bare Cu(111), reaction [C5H4N]* + Hf(NMe2)4 → NMe2* + [C5H4N]Hf(NMe2)3* (Hf(NMe2)4 = tetrakis(dimethylamido)hafnium) at a full inhibitor layer of pyridine (bound by pyridine → C5H4N* + ½ H2; 4.7 per nm²), less one molecule per cell,, 1.48 nm² cell, gas at 10 Pa by transition-state theory on rev-vdW-DF2//r²SCAN+rVV10 (remark: not checked against measurements; from a constrained structure, not a true saddle; with estimated vibrations) → common logarithm of the forward reaction rate coefficient (per second, from the adsorbed state) at 250 °C -9.5
bare W(110) slab, reaction [C5H7O2]* + Mo(PhEt)2 → [C5H7O2]Mo(PhEt)* + PhEt (Mo(PhEt)2 = bis(ethylbenzene)molybdenum) at a full inhibitor layer of acetylacetone (enol) (bound by Hacac → C5H7O2* + ½ H2; 2.7 per nm²), 1.48 nm² supercell, gas pressure 10 Pa by transition-state theory on optB88-vdW//r²SCAN+rVV10 (remark: not checked against measurements; from a constrained structure, not a true saddle; the constraint may raise the top; with estimated vibrations) → common logarithm of the forward reaction rate coefficient (per second, from the adsorbed state) at 250 °C -19.3